First-principles data

We ran SevenNet-l3i5+D3(BJ) (machine-learned potential) on tetragonal BaPbO3 (barium lead oxide) [I4/mcm] (cell parameters taken from BaZrO3) and found that its highest zone-center phonon frequency of the computed cell is 606.1 1/cm.
When trigonal HgZn7S6Te2 [P3m1] (ε_biax = +1% in the (0001) plane) is calculated with GGA-PBEsol, the lowest ω_opt(Γ) (< 0 if imaginary) is 21.73 1/cm, the average lattice thermal conductivity at room temperature is 3.754 W/mK, the κph(300 K) perpendicular to the c axis is 4.620 W/mK and the isotopically pure lattice thermal conductivity κ_pure at room temperature, averaged over x, y and z is 3.850 W/mK.
When tetragonal SrCuIn2Sn [I4mm] is calculated with r²SCAN, the mass density is 6.619 g/cm³, the average nearest-neighbour interatomic distance is 2.788 Å, the lattice constant a is 4.590 Å, the lattice parameter c is 11.89 Å and the avg. NN distance at the Cu site (5 neighbors) is 2.655 Å.
When orthorhombic Cd2InPN4 [Pmn21] is calculated with LDA, the calculated electronic band gap is 0.27 eV.
We ran r²SCAN on NaO3 [P21] (+0.5% uniaxial strain along [001]) and found that its near-Fermi-level density of states (DOS, window half-width ≈ 0.2 eV) is 1.142 states/eV per atom, its E_strain is -0.020 meV/atom and its uniaxial stress σ (positive in tension) is 0.095 GPa.
We ran LDA on cubic Cu2Ag [Fd-3m] (remark: doubtful: the average over energy may be far from the value at the Fermi level itself, and can even change the other way) and found that its near-Fermi-level density of states (DOS, window half-width ≈ 0.2 eV) is 0.308 states/eV per atom.
When orthorhombic SbNO [I212121] is calculated with PET-OMAD-S (machine-learned potential), the bulk modulus B is 21 GPa.
When monoclinic KNa2N9 [C2/m] is calculated with AM05, the mean atomic volume is 17.0 Å³ per atom.